First-principles data

orthorhombic Ba₂AsSe₃Br (Pnma, #62), Br vacancy (V(Br)) by HSE06 (remark: further charges may be stable) → (+/-) defect level above the top of the valence band 2.02 eV, (+/-) defect level below the bottom of the conduction band 0.57 eV
monoclinic La₂MgTiO₆ (lanthanum magnesium titanium oxide) (P2₁/c, #14), N at the O position (N(O)), Wyckoff site 4e at 0.26, 0.71, 0.04, growth conditions giving the lowest defect formation energy by r2SCAN with HSE06 band edges (remark: further charges may be stable) → defect formation energy at the valence band maximum (q = +3) -1.97 eV, defect formation energy at the valence band maximum (q = +2) -0.72 eV, defect formation energy at the valence band maximum (q = +1) 0.84 eV, defect formation energy at the valence band maximum (q = 0) 2.18 eV, defect formation energy at the valence band maximum (q = -1) 3.98 eV
tetragonal Nb₄CuSi (niobium copper silicide) (P4/mcc, #124), (001) face, terminated by Si (out of CuSi), with 4 Nb beneath by r2SCAN → vacuum work function 4.5 eV
(0001)-oriented 2H-SnS₂ surface, S-terminated, with Sn beneath, from the bulk band edges by HSE06 → ionization potential 7.3 eV; vs experimental value: SnS2 (P-3m1): ionisation energy = 6.44 eV (single crystal, 300 K, slight surface contamination, possible band bending, XPS)
(314̄2)-oriented rhombohedral Sr₇Zr(BO₃)₆ surface (R3̄, #148), terminated by 2 O, with O beneath by r2SCAN → occupied surface-state energy relative to the VBM 1.31 eV, energy separation of unfilled surface states below the conduction-band bottom 0.30 eV, tensile surface stress τ averaged over in-plane directions 0.7 N/m
TiW7 (Im-3m), (100) surface, ending in 4 W over TiW3 and, on the other side, ending in TiW3 over 4 W by r2SCAN → mean E_surf 4.18 J/m², mean direction-averaged surface stress (tensile positive) 2.6 N/m
diamond cubic Si (Fd-3m), Sb on Si's site next to interstitial Ni by r2SCAN → Eb for Sb(Si)⁺ + Niᵢ⁰ ⇌ (Sb(Si)–Niᵢ)⁺ (positive if bound) -0.15 eV
triclinic AgZn₃InS₅ (silver zinc indium sulfide) (P1, #1), (021) face, AgZn₃InS₄-terminated, with S beneath, from the bulk band edges by r2SCAN → ionization potential 6.1 eV